{"compound": "intermetallic Fe2Co3Ni2", "space_group": "C2/m", "system": "(100) surface, film 7.7 angstroms in thickness", "method": "MACE-MPA-0 (machine-learned potential)", "surface energy [J/m²]": 2.60}